According to RPBE ΔSCF on r2SCAN+rVV10 geometries, a surface Pd atom (bonded to 9 Pd, and to Cl of the adsorbate; level with the adsorbate-free surface's top heavy atom; one of 3 alike) beside the adsorbed product of the step MoO2Cl2 → MoO2Cl* + Cl* on adsorbate-free Pd(111) (0.95 nm⁻² coverage) (remark: its lab check passed, but had no case like this; the product may have lower forms) has a core-level Pd 3d5/2 binding energy (from the Fermi level, calibrated to one measured line) of 335.02 eV and a core-level Pd 3d5/2 binding-energy shift (relative to the substrate's own line) of -0.07 eV.